Ga solute atom in the [001]-tilt Σ5 (310) symmetric grain boundary of bcc Mo, interstitial site of lowest energy, 1 impurity atom per 0.78 nm² by r²SCAN (remark: this method missed its lab check) → segregation energy relative to a substitutional site in bulk Mo (negative = favorable segregation) 0.91 eV